DFT results

Crystal	Space group	Functional	Remark	Hole conductivity effective mass (directional harmonic mean) [m₀]
Cs2LiYF6	Fm-3m, cubic	LDA	doubtful	1.482